Calculated properties

Q: What does DFT (r2SCAN) give for Y₈Ge₃Se₄S in R3̄m?
A: The reflectance at a wavelength of 450 nm is 32 %, the reflectance at a wavelength of 550 nm is 32 %, the reflectance at a wavelength of 633 nm is 34 % and the reflectance at a wavelength of 650 nm is 34 %.

Task: estimate the DFT (r2SCAN) result for ZrFeNiAl in F4̄3m.
Answer: reflectance at a wavelength of 450 nm 44 %, reflectance at a wavelength of 550 nm 47 %, reflectance at a wavelength of 633 nm 49 % and reflectance at a wavelength of 650 nm 50 %

Q: What does DFT (r2SCAN) give for VMn₂Co₅ in I4/mmm?
A: The reflectance at a wavelength of 450 nm is 61 %, the reflectance at a wavelength of 550 nm is 60 %, the reflectance at a wavelength of 633 nm is 64 % and the reflectance at a wavelength of 650 nm is 64 %.

Task: estimate the DFT (r2SCAN) result for Ag₂Nb₃AsS₆ in Amm2.
Answer: reflectance at a wavelength of 450 nm 44 %, reflectance at a wavelength of 550 nm 37 %, reflectance at a wavelength of 633 nm 39 % and reflectance at a wavelength of 650 nm 38 %

Q: What does DFT (r2SCAN) give for Zr₅Sn₃Te in P6₃/mcm?
A: The reflectance at a wavelength of 450 nm is 46 %, the reflectance at a wavelength of 550 nm is 42 %, the reflectance at a wavelength of 633 nm is 51 % and the reflectance at a wavelength of 650 nm is 52 %.

Task: estimate the DFT (r2SCAN) result for La5PtAu2 in Pbam.
Answer: reflectance at a wavelength of 450 nm 55 %, reflectance at a wavelength of 550 nm 65 %, reflectance at a wavelength of 633 nm 68 % and reflectance at a wavelength of 650 nm 68 %

Task: estimate the DFT (r2SCAN) result for Y2Pt4InSn3 in P-4m2.
Answer: reflectance at a wavelength of 450 nm 38 %, reflectance at a wavelength of 550 nm 42 %, reflectance at a wavelength of 633 nm 52 % and reflectance at a wavelength of 650 nm 53 %

Task: estimate the DFT (r2SCAN) result for CoNi₆Al in P4/mmm.
Answer: reflectance at a wavelength of 450 nm 64 %, reflectance at a wavelength of 550 nm 66 %, reflectance at a wavelength of 633 nm 67 % and reflectance at a wavelength of 650 nm 68 %

Q: What does DFT (r2SCAN) give for Nb₆MnSn in Pm3̄?
A: The reflectance at a wavelength of 450 nm is 58 %, the reflectance at a wavelength of 550 nm is 60 %, the reflectance at a wavelength of 633 nm is 66 % and the reflectance at a wavelength of 650 nm is 66 %.

Task: estimate the DFT (r2SCAN) result for TaNb₂Mo in F4̄3m.
Answer: reflectance at a wavelength of 450 nm 54 %, reflectance at a wavelength of 550 nm 54 %, reflectance at a wavelength of 633 nm 56 % and reflectance at a wavelength of 650 nm 57 %

Q: What does DFT (r2SCAN) give for Ac₂RhSi₃ in Fmmm?
A: The reflectance at a wavelength of 450 nm is 45 %, the reflectance at a wavelength of 550 nm is 48 %, the reflectance at a wavelength of 633 nm is 46 % and the reflectance at a wavelength of 650 nm is 45 %.

Task: estimate the r2SCAN+U result for YCr₂O₆ in P3̄1m.
Answer: reflectance at a wavelength of 450 nm 15 %, reflectance at a wavelength of 550 nm 16 %, reflectance at a wavelength of 633 nm 19 % and reflectance at a wavelength of 650 nm 20 %

Q: What does DFT (r2SCAN) give for La₂Pt₄P₃ in I4̄m2?
A: The reflectance at a wavelength of 450 nm is 45 %, the reflectance at a wavelength of 550 nm is 39 %, the reflectance at a wavelength of 633 nm is 45 % and the reflectance at a wavelength of 650 nm is 47 %.

Q: What does DFT (r2SCAN) give for K₃Tl₂O₄ in C2/c?
A: The reflectance at a wavelength of 450 nm is 13 %, the reflectance at a wavelength of 550 nm is 9 %, the reflectance at a wavelength of 633 nm is 10 % and the reflectance at a wavelength of 650 nm is 10 %.

Task: estimate the DFT (r2SCAN) result for VNiRh₆ in I4/mmm.
Answer: reflectance at a wavelength of 450 nm 75 %, reflectance at a wavelength of 550 nm 76 %, reflectance at a wavelength of 633 nm 77 % and reflectance at a wavelength of 650 nm 77 %

Q: What does r2SCAN+rVV10 give for LaSb₃ in C2/m?
A: The reflectance at a wavelength of 450 nm is 57 %, the reflectance at a wavelength of 550 nm is 56 %, the reflectance at a wavelength of 633 nm is 56 % and the reflectance at a wavelength of 650 nm is 56 %.

Q: What does DFT (r2SCAN) give for VMo₂Cr in Fm3̄m?
A: The reflectance at a wavelength of 450 nm is 59 %, the reflectance at a wavelength of 550 nm is 63 %, the reflectance at a wavelength of 633 nm is 60 % and the reflectance at a wavelength of 650 nm is 60 %.

Task: estimate the DFT (r2SCAN) result for Ba₂PdPtGa₆ in R3̄m.
Answer: reflectance at a wavelength of 450 nm 61 %, reflectance at a wavelength of 550 nm 60 %, reflectance at a wavelength of 633 nm 62 % and reflectance at a wavelength of 650 nm 61 %

Task: estimate the DFT (r2SCAN) result for ZrPd₆Cu in P4/mmm.
Answer: reflectance at a wavelength of 450 nm 61 %, reflectance at a wavelength of 550 nm 57 %, reflectance at a wavelength of 633 nm 55 % and reflectance at a wavelength of 650 nm 53 %

Q: What does DFT (r2SCAN) give for Mg₅In₂Ga₂ in Cmce?
A: The reflectance at a wavelength of 450 nm is 78 %, the reflectance at a wavelength of 550 nm is 79 %, the reflectance at a wavelength of 633 nm is 79 % and the reflectance at a wavelength of 650 nm is 79 %.

Q: What does DFT (r2SCAN) give for VFeIrZn in F4̄3m?
A: The reflectance at a wavelength of 450 nm is 58 %, the reflectance at a wavelength of 550 nm is 58 %, the reflectance at a wavelength of 633 nm is 58 % and the reflectance at a wavelength of 650 nm is 58 %.

Q: What does DFT (r2SCAN) give for Nb₂Pd in Fmmm?
A: The reflectance at a wavelength of 450 nm is 59 %, the reflectance at a wavelength of 550 nm is 65 %, the reflectance at a wavelength of 633 nm is 67 % and the reflectance at a wavelength of 650 nm is 67 %.

Task: estimate the DFT (r2SCAN) result for Sc₂V₄Si₃C₃ in C2/c.
Answer: reflectance at a wavelength of 450 nm 45 %, reflectance at a wavelength of 550 nm 46 %, reflectance at a wavelength of 633 nm 51 % and reflectance at a wavelength of 650 nm 51 %

Q: What does DFT (r2SCAN) give for PtCu3Au2 in Cmmm?
A: The reflectance at a wavelength of 450 nm is 55 %, the reflectance at a wavelength of 550 nm is 63 %, the reflectance at a wavelength of 633 nm is 68 % and the reflectance at a wavelength of 650 nm is 69 %.